Simulation summary

Task: estimate the PBE result for beta-NiZn in Pm-3m.
Answer: E_f -0.24 eV per atom

Q: What does PBEsol give for Ca6As2Cl3Br3 in Pmmm?
A: The E_f is -1.97 eV per atom.